Task: estimate the DFT-r2SCAN result for fluorite-type HgF2.
Answer: density 9.28 g/cm³, energy above competing phases -220 meV/atom and cohesive energy 2.35 eV/atom
Measurements on it find a cohesive energy of 2.25 eV per atom (heats of formation).

Task: estimate the DFT-r2SCAN result for RhH3 (rhodium hydride) (#129).
Answer: net magnetic moment 0.00 μB per atom